{"formula": "w-GaN:B with B at 8.33% of cation sites", "case": "(0001) thin film, in-plane biaxial strain 0%, one Ga44B4N48 quasirandom supercell, homogeneous ferroelectric switching along the path through the planar h-BN-like configuration", "xc": "HSE06 on r²SCAN+rVV10 geometries", "calculated band gap (at the transition state) [eV]": 3.5}
{"formula": "MoSi2", "sg": "I4/mmm", "case": "Pt_Mo at the (110) stacking fault, one half-crystal displaced by 1/4[1-11] relative to the other", "xc": "PBEsol on r²SCAN geometries", "remark": "not checked against measurements", "segregation energy (on the site nearest the fault plane, negative if bound) [eV]": 0.434, "segregation energy (on the lowest site near the fault, negative if bound) [eV]": -0.072}
{"formula": "aqueous cleavage of the Ge-O bond of GeF3-OSiH3 (a cluster model of SiGe's oxide) by H2O2 (keeping its O-O bond)", "case": "3 additional explicit water molecules, 1 M etchant, associative mechanism", "xc": "r²SCAN-D4/SMD//B3LYP-D4", "remark": "this method missed its lab check", "Gibbs energy barrier at 25 °C (largest rise from the reactants or any minimum reached first, even off the path) [kJ/mol]": 45.9, "log10 of the Eyring rate per bond in s⁻¹ (25 °C, 1 mol/L of etchant)": 4.8}
{"formula": "N(CH3)2/β-Mo2N(001) (mixed Mo/N termination)", "xc": "r²SCAN+rVV10//rev-vdW-DF2", "remark": "the same calculation in rev-vdW-DF2 missed its lab check", "formation energy (against CH4(g), NH3(g) and H2(g)) [eV]": 0.91}
{"formula": "wurtzite AlN", "sg": "P6_3mc", "case": "aluminum-site platinum, each chemical potential set to the energy per atom of the pure element", "xc": "r²SCAN with HSE06 band edges", "remark": "not checked against measurements", "formation energy with Fermi level in mid gap [eV]": 7.83, "most stable charge with Fermi level in mid gap [e]": 0.00}
{"formula": "amorphous In-Ga-Zn oxide (In:Ga:Zn = 10:1:1)", "case": "O atom (bonded to 3 In; 2.83 Å from the defect) at interstitial H (charge -1; as a hydroxyl; nearest metals Zn at 2.5 Å, In at 2.6 Å, In at 2.7 Å, In at 3.4 Å and In at 3.6 Å)", "xc": "r2SCAN", "remark": "such values missed their lab check; a learned potential made the glass; it may ionize in a larger cell; metals trap two of the electrons, and in HSE06 such forms are almost never as stable as charge +1; includes a lasting rearrangement of the glass", "quadrupole coupling C_Q of ¹⁷O [MHz]": 3.02, "field-gradient asymmetry η": 0.59}
{"formula": "ZrO2 (Pca2₁) doped with Ce at 6.25% of the cation sublattice", "case": "(001) film, -1% biaxial strain, Zr30Ce2O64 SQS cell, single domain, axis 1 = long axis, axis 3 ∥ P (fluorite reference)", "xc": "LDA", "remark": "not checked against measurements", "piezoelectric constant d33,f of a clamped film (along its normal) [pm/V]": -4.20}
{"formula": "reaction CF3OH(g) + e⁻ → CF2OH⁻(g) + F(g)", "case": "parent molecule: trifluoromethanol", "xc": "CCSD(T)//ωB97X-D3(BJ)", "remark": "not checked against measurements", "thermochemical threshold energy at 0 K [eV]": 4.11}
{"formula": "a-InGaZnO4", "case": "In atom (bonded to 5 O at 2.06 to 2.17 Å), pristine structure from quench run 7", "xc": "LAK on r²SCAN geometries", "remark": "such values missed their lab check, which had only other elements; a learned potential made the glass", "quadrupole coupling C_Q of ¹¹⁵In [MHz]": 269}
{"formula": "an extra Co atom in organosilicate glass (SiCOH) with one methyl group to each Si", "case": "mean over cells' lowest sites", "xc": "r²SCAN+rVV10 on r²SCAN geometries", "remark": "not checked against measurements; the glass is a bond-switching model", "transition level above valence band (+2/+1) [eV]": 1.13, "transition level above valence band (+1/0) [eV]": 3.54, "transition level above valence band (0/-1) [eV]": 4.50}
{"formula": "gas-phase dissociation S(OH)(OiPr)⁺ → S(OiPr) + OH⁺", "xc": "ωB97M-V//ωB97X-D3(BJ)", "remark": "not checked against measurements", "dissociation energy at 0 K [eV]": 8.00}
{"formula": "β-Ga2O3", "case": "gallium-site aluminum complexed with a missing gallium atom, charge -3, on the Ga site with 4 O at 1.84 to 1.87 Å, atom: Al with 6 O at 1.87 to 1.95 Å, part of the defect", "xc": "r²SCAN ΔSCF", "remark": "such values missed their lab check, which had only other elements", "core-level Al 2p binding-energy shift (relative to Al on Ga's site at charge 0) [eV]": -1.91, "initial-state part of the Al 2p shift (relative to Al on Ga's site at charge 0) [eV]": -1.91, "final-state (screening) part of the Al 2p shift (relative to Al on Ga's site at charge 0) [eV]": 0.00}
{"formula": "wurtzite AlN with In on 16.7% of the cation sites", "case": "(0001) film at 0% biaxial strain, one quasi-random Al40In8N48 cell, single domain", "xc": "r²SCAN+rVV10", "clamped-ion piezoelectric constant e33 [C/m²]": -0.52, "internal-strain part of the piezoelectric constant e33 [C/m²]": 1.89, "clamped-ion elastic constant C33 [GPa]": 450}
{"formula": "In-Ga-Zn oxide (amorphous, 3:1:2 metal atomic ratio)", "case": "O atom (bonded to 1 In and 4 Zn; 2.91 Å from the defect) at an O vacancy holding two H (charge +2; as one H on metal and a hydroxyl; the missing O was bonded to 2 In, 1 Ga and 1 Zn; nearest metals In at 2.0 Å, In at 2.2 Å, Ga at 2.2 Å, Zn at 2.9 Å and Ga at 3.4 Å)", "xc": "LAK on r²SCAN geometries", "remark": "such values missed their lab check; a learned potential made the glass", "quadrupole coupling C_Q of ¹⁷O [MHz]": 1.45}
{"formula": "In-Ga-Zn oxide (amorphous, 4:1:1 metal atomic ratio)", "case": "O atom (bonded to 4 In; 3.17 Å from the defect) at interstitial H (charge -1; as a hydroxyl; nearest metals In at 2.3 Å, Zn at 2.4 Å, In at 2.6 Å, In at 2.7 Å and In at 3.4 Å)", "xc": "r2SCAN", "remark": "not checked against measurements; a learned potential made the glass; it may ionize in a larger cell; metals trap two of the electrons, and in HSE06 such forms are almost never as stable as charge +1; includes a lasting rearrangement of the glass; without the cell's charged background, about 0.2 eV higher per unit of positive charge; with the core hole its sign may differ", "initial-state O 1s binding-energy shift (relative to its element's mean in the defect-free film) [eV]": -0.22, "initial-state O 1s binding-energy shift (relative to the same atom without the defect) [eV]": 0.09}
{"formula": "isolated neutral Kr–Nb atom pair", "case": "lowest electronic state identified", "xc": "scalar-relativistic r²SCAN", "energy of the next electron configuration found above the lowest (0.3 Å apart) [eV]": 0.28, "energy of the next electron configuration found above the lowest (0.45 Å apart) [eV]": 0.26, "energy of the next electron configuration found above the lowest (0.6 Å apart) [eV]": 0.11, "energy of the next electron configuration found above the lowest (0.7 Å apart) [eV]": 0.02, "energy of the next electron configuration found above the lowest (0.8 Å apart) [eV]": 0.47, "energy of the next electron configuration found above the lowest (0.9 Å apart) [eV]": 0.64}
{"formula": "wurtzite ZnO(0001) hydroxylated with 5.6 bridging OH per nm², after substitution of 5.5 OH per nm² by Cl", "case": "in-plane supercell area: 1.08 nm2", "xc": "r²SCAN+rVV10", "remark": "the polar slab has an unscreened field", "number of broken back bonds in the cell": 0.0}
{"formula": "Cu2O(100) with 5.6×10¹⁴ cm⁻² bridging OH (copper native oxide model)", "case": "MoCl5 adsorbed on a full inhibitor layer of butanethiol (bound by BuSH + OH* → C4H9S* + H2O; 5.6 per nm²), 1.43 nm² periodic slab model", "xc": "HSE06-D3(BJ)//r²SCAN+rVV10", "remark": "not checked against measurements; its electronic state is in doubt; the adsorbed precursor is ionized, so this holds only at about one per cell", "molecular adsorption energy (negative if bound) [eV]": -0.68}
{"formula": "gas-phase dissociation AcOMe⁻ (in loosely held pieces) → CH3CO⁻ + OCH3", "case": "parent molecule: methyl acetate", "xc": "ωB97M-V//ωB97X-D3(BJ)", "remark": "not checked against measurements; the ion is at best metastable", "dissociation energy at 0 K [eV]": 3.45}
{"formula": "SrAlSi", "sg": "P-6m2", "case": "r2SCAN structure", "xc": "r²SCAN with spin–orbit coupling + Boltzmann transport with a constant relaxation time", "remark": "the same calculation in r2SCAN missed its lab check on Hall coefficients for a constant mean free path; the mean Hall coefficient's sign depends on the scattering that is assumed", "ordinary weak-field Hall coefficient at 295 K (negative if electron-like) (field along a) [×10⁻¹⁰ m³/C]": 1.47, "ordinary weak-field Hall coefficient at 295 K (negative if electron-like) (field along c) [×10⁻¹⁰ m³/C]": -0.363, "ordinary weak-field Hall coefficient at 295 K (negative if electron-like) (averaged over directions) [×10⁻¹⁰ m³/C]": 0.861}
{"formula": "amorphous Si2N2O with 1.7 NH2, 3.4 OH and 3.4 NH per nm²", "case": "MoCl5 adsorbed on a full inhibitor layer of (dimethylamino)trimethylsilane (bound by SiMe3(NMe2) + H* → SiC3H9* + C2H7N; 2.5 per nm²), less one molecule per cell,, 1.18 nm² cell", "xc": "transition-state theory on optB88-vdW//r²SCAN+rVV10", "remark": "not checked against measurements; one patch of a glass that a learned potential made; the slab has a lower form; with estimated vibrations", "Arrhenius activation energy of molecular desorption (400 °C) [eV]": 0.75, "log10 of the rate constant of molecular desorption in s⁻¹ (250 °C)": 9.3, "log10 of the rate constant of molecular desorption in s⁻¹ (400 °C)": 10.9, "log10 of the rate constant of molecular desorption in s⁻¹ (550 °C)": 11.9}
{"formula": "diamond cubic Si", "sg": "Fd-3m", "case": "oxygen in an interstitial position, charge 0, atom: Si with 1 O at 1.61 Å and 3 Si at 2.33 Å, 1.6 Å from the defect", "xc": "HSE06 ΔSCF on r²SCAN geometries", "remark": "such values missed their lab check; one k-point can split like atoms by about 0.3 eV; the frozen core may make Si's shifts 10 to 20% too large; r2SCAN's shift here is over 25% off that measured for like bonds", "core-level Si 2p binding-energy shift (relative to the perfect crystal) [eV]": 0.55}
{"formula": "gas-phase ion-pair formation e⁻ + Si(O)Me2 → Si(O)Me⁻ + CH3⁺ + e⁻", "xc": "ωB97M-V//ωB97X-D3(BJ)", "remark": "not checked against measurements", "thermochemical threshold energy at 0 K [eV]": 11.48}
{"formula": "wurtzite AlN co-doped with Ca (8.33% of cation sites) and Zr (8.33% of cation sites)", "case": "(0001) film, +3% epitaxial strain, one Al40Ca4Zr4N48 SQS supercell", "xc": "r²SCAN+rVV10", "effective coordination number of N": 3.7, "mean bond length of N [Å]": 1.944}
{"formula": "ferroelectric orthorhombic HfO2", "case": "oxygen-site nitrogen complexed with a missing oxygen atom, charge 0, spin 1/2, on the O site with 3 Hf at a mean 2.10 Å and the O site with 4 Hf at a mean 2.18 Å, about C1 symmetry, nucleus: O with 4 Hf at 2.13 to 2.29 Å, 2.13 Å from the atom with the most spin", "xc": "HSE06", "remark": "the electron may be partly the host's own", "net p spin on the atom (in its PAW sphere) [electrons]": 0.009}
{"formula": "gas-phase dissociative ionization e⁻ + ZrCl2(NMe2) → ZrCl(NMe2)⁺ + Cl + 2 e⁻", "xc": "PBE0-D3(BJ)//ωB97X-D3(BJ)", "remark": "not checked against measurements", "thermochemical threshold energy at 0 K [eV]": 11.56}
{"formula": "4H-CSi", "case": "silicon-site aluminum, 4H polytype, charge -1, on the Si site with 4 C at 1.89 to 1.90 Å, atom: Si with 4 C at 1.85 to 1.90 Å, 3.1 Å from the defect", "xc": "PBEsol ΔSCF on r²SCAN geometries", "remark": "such values missed their lab check; the frozen core may make Si's shifts 10 to 20% too large", "core-level Si 2p binding-energy shift (relative to the same site in the perfect crystal) [eV]": -0.48, "core-level Si 2p binding-energy shift (relative to the mean over Si's sites in the perfect crystal) [eV]": -0.46}
{"formula": "amorphous In-Ga oxide (In:Ga = 1:1)", "case": "metal with a share of the trapped electrons at an O vacancy holding one H (charge -1; with two electrons trapped on metals)", "xc": "LAK on r²SCAN geometries", "remark": "such values missed their lab check; a learned potential made the glass; some sites may ionize in a larger cell; most sites are probably less stable than at charge +1", "size of the quadrupole coupling C_Q of ⁷¹Ga (mean over 4 sites where that is Ga) [MHz]": 28.1, "size of the quadrupole coupling C_Q of ⁷¹Ga (lowest of 4 sites where that is Ga) [MHz]": 12.5, "size of the quadrupole coupling C_Q of ⁷¹Ga (highest of 4 sites where that is Ga) [MHz]": 54.0, "scatter (1σ) of the size of the quadrupole coupling C_Q of ⁷¹Ga (over 4 sites where that is Ga) [MHz]": 18.5}
{"formula": "SiO2 on (001)-oriented Si0.5Ge0.5 strained to match the silicon lattice", "case": "Si atom (bonded to 2 O at 1.65 Å, 1 Si at 2.30 Å and 1 Ge at 2.39 Å; 0.6 Å into the amorphous SiO2 from the interface) in a stack", "xc": "HSE06", "remark": "one small model of the interface; the alloy is an ordered stand-in", "intrinsic-atomic-orbital (IAO) charge of Si (ground state) [e]": 1.06}
{"formula": "methyl-functionalized amorphous SiO2 (model of SiOCH) with 2.8 Si-CH3/nm² and 1.4 OH/nm²", "case": "reaction Ru(tmm)(CO)3 → Ru(tmm)(CO)2* + CO (Ru(tmm)(CO)3 = tricarbonyl(trimethylenemethane)ruthenium) at a full inhibitor layer of methanesulfonic acid (bound by MeSO3H + OH* → CH3SO3* + H2O; 0.7 per nm²), at a gas pressure of 10 Pa, in a 1.45 nm² simulation cell", "xc": "transition-state theory on rev-vdW-DF2//r²SCAN+rVV10", "remark": "not checked against measurements; one patch of a glass that a learned potential made; the slab may have a lower form; with estimated vibrations", "Arrhenius activation energy of the reaction from the adsorbed state (250 °C) [eV]": 1.82, "log10 of the rate constant of the reaction from the adsorbed state in s⁻¹ (250 °C)": -4.5, "log10 of the reverse rate constant in s⁻¹ (250 °C)": 11.0, "Arrhenius activation energy of desorption of the gaseous product (250 °C) [eV]": 0.16, "log10 of the rate constant of desorption of the gaseous product in s⁻¹ (250 °C)": 12.4, "log10 of the reaction probability per collision (250 °C)": -19.2}
{"formula": "gas-phase dissociative electron attachment e⁻ + ZrCl3(NMe2) → ZrCl3 + NMe2⁻", "xc": "ωB97M-V//ωB97X-D3(BJ)", "remark": "not checked against measurements", "thermochemical threshold energy at 0 K [eV]": 3.35}
{"formula": "substitutional In at a top-layer Si site of the Si-terminated C54-TiSi2(111) surface", "case": "c > b > a cell setting", "xc": "BEEF-vdW on rescaled rev-vdW-DF2 geometries", "remark": "the same calculation in rev-vdW-DF2 missed its lab check on pure metals; the clean surface is partly reconstructed", "substitution energy (In taken from gaseous InH3 minus 3/2 H2, Si returned to solid Si) [eV]": -2.00, "segregation energy (from the like site 4.4 Å deep, negative if this site is favored) [eV]": -1.86}